{"compound": "Ca2AuGa4Al3", "space_group": "P-4m2", "method": "DFT (r2SCAN)", "mean interband ε2 from 800 to 2500 nm": 28}
{"compound": "CsCdGaF6", "space_group": "Imma, no. 74", "method": "DFT (r2SCAN)", "field gradient Vzz (Cs) [×10²¹ V/m²]": -0.97, "field gradient's asymmetry (Cs)": 0.51, "quadrupole coupling size (Cs) [MHz]": 0.080, "highest NQR line (Cs) [MHz]": 0.017, "field gradient Vzz (Cd) [×10²¹ V/m²]": 8.02, "field gradient's asymmetry (Cd)": 0.75}
{"compound": "V4Fe5Zn", "space_group": "P4/mmm, no. 123", "method": "DFT (r2SCAN)", "volume [Å³ per atom]": 12.6}
{"compound": "Pd2Cu2Zn3", "space_group": "C2/m, no. 12", "method": "DFT (r2SCAN)", "plasma frequency [eV]": 7.73, "rms Fermi velocity [×10⁵ m/s]": 10.8, "resistivity times mean free path [×10⁻¹⁶ Ω m²]": 9.03, "lowest plasma frequency [eV]": 6.78, "highest plasma frequency [eV]": 8.65, "resistivity times mean free path along best axis [×10⁻¹⁶ Ω m²]": 7.43}
{"compound": "SrPdIn2Si", "space_group": "I4mm, no. 107", "method": "DFT (r2SCAN)", "states at the Fermi level per eV per atom of its element (Sr 4d)": 0.29, "states at the Fermi level per eV per atom of its element (Pd 4d)": 0.20, "states at the Fermi level per eV per atom of its element (In 5s)": 0.098, "states at the Fermi level per eV per atom of its element (In 5p)": 0.27, "states at the Fermi level per eV per atom of its element (Si 3p)": 0.43}
{"compound": "Ca3Cu2O4Cl2", "space_group": "I4/mmm, no. 139", "method": "r²SCAN shifted to the HSE06 gap", "onset of direct absorption at 1 per μm [eV]": 3.63, "calculated onset above band gap [eV]": 0.91, "onset of direct absorption at 10 per μm [eV]": 3.63, "direct absorption at 589 nm [per μm]": 0.00, "efficiency of an ideal solar cell 0.5 μm thick by direct absorption [%]": 0.6}
{"compound": "La2NiSnO6", "space_group": "P21/c, no. 14", "method": "r²SCAN+U", "mean electron effective mass [electron masses]": 2.40}
{"compound": "Tl2GeS3", "space_group": "C2/m, no. 12", "method": "r²SCAN+rVV10", "volume [Å³ per atom]": 25.2}